Within r2SCAN meta-GGA, BiGaTeO6(10-10) surface [P312, No. 149] (top layer BiO2, then Te, from the bulk band edges) is found to have an EA of 3.1 eV. Within r2SCAN meta-GGA, SrSnSiS4(011) surface [P21/m, No. 11] (top layer SnS2, then SrS, from the bulk band edges) is found to have an EA of 3.4 eV. BiGeTe3(10-12) surface [P-31m, No. 162] (top layer Te, then Te, BiGe, Te and Te, from the bulk band edges) was studied in r2SCAN+rVV10, where its EA equals 4.5 eV. chondrodite Mg5Si2O8F2(100) surface (top layer Mg, then F, from the bulk band edges) was studied in HSE06 hybrid DFT, where its EA equals 0.3 eV. The (001) surface of BiS2 [C2/m] (ending in S over S and Bi, from the bulk band edges) was studied in r2SCAN+rVV10, where its EA equals 4.6 eV. The (0001) surface of Ba5Mn3O12F [P63/m] (ending in half a plane of Ba over 3 O, from the bulk band edges) was studied in HSE06 hybrid DFT, where its EA equals 1.7 eV. Within HSE06 hybrid DFT, PtN2(100) surface [Pa-3, No. 205] (top layer N, then Pt, from the bulk band edges) is found to have an EA of 3.5 eV. SrFe3(P2O7)2(010) surface [P21/c, No. 14] (top layer O (out of FeO2), then O, P, O, FeO (out of FeO2) and O, from the bulk band edges) was studied in r2SCAN+U, where its EA equals 3.9 eV. Within HSE06 hybrid DFT, Al(OH)2I·2H2O(100) surface [C2/c, No. 15] (top layer a half layer of H, then H, from the bulk band edges) is found to have an EA of 0.7 eV. KAu(SO4)2(110) surface [C2/c, No. 15] (top layer K, then 2 O, from the bulk band edges) was studied in HSE06 hybrid DFT, where its EA equals 4.2 eV. Within HSE06 hybrid DFT, La2NiRuO6(001) surface [P21/c, No. 14] (top layer 2 O, then NiRu, from the bulk band edges) is found to have an EA of 3.7 eV. Within HSE06 hybrid DFT, the (101) surface of TbPS4 [I41/acd] (ending in 3 S over Tb2S2, from the bulk band edges) (remark: 4f levels left out) is found to have an EA of 3.4 eV. Experiment gives Y2O3 (Ia-3) an electron affinity of 1.84 eV. cubic Y2O3(111) surface (top layer 3 O, then 3 O and 3 O, from the bulk band edges) was studied in r2SCAN meta-GGA, where its EA equals 1.5 eV. C7H6NNaO3S2(012) surface [P212121, No. 19] (top layer O (out of NaHOS), then H, H, H, NaHS (out of NaHOS) and HO, from the bulk band edges) was studied in HSE06 hybrid DFT, where its EA equals 3.1 eV. Within HSE06 hybrid DFT, the (110) surface of HgCdS2 [Pna21] (ending in CdS over CdS, from the bulk band edges) is found to have an EA of 4.9 eV. Na2Mn(SO4)2(11-1) surface [C2/c, No. 15] (top layer Na, then O, O and SO2, from the bulk band edges) was studied in HSE06 hybrid DFT, where its EA equals 0.5 eV.